Computed values

formula, space group, method, real part of the dielectric constant at a wavelength of 633 nm, imaginary part of the relative permittivity at 633 nm
Nb2AuSn, No. 139, r2SCAN, 3.3, 20
Hf4InC2Te, No. 187, r2SCAN, 0.57, 14
TaNbW2B4, No. 25, r2SCAN, -2.1, 17
ordered Mg0.25Zn0.75, No. 194, r2SCAN, -37, 28
Y5Zr3, No. 65, r2SCAN, -3.3, 17
ScTi2TaC4, No. 139, r2SCAN, 5.9, 16
Pt2AuB, No. 160, r2SCAN, -2.2, 21
LaYCuSi3, No. 69, r2SCAN, 4.1, 20
TiCrGeC, P-3m1, r2SCAN, 5.0, 21
NbNiCu, No. 71, r2SCAN, 6.5, 23
Sr3YTe4, No. 65, r2SCAN+rVV10, 4.2, 0.73
NiCuAuZn, No. 216, r2SCAN, -3.7, 17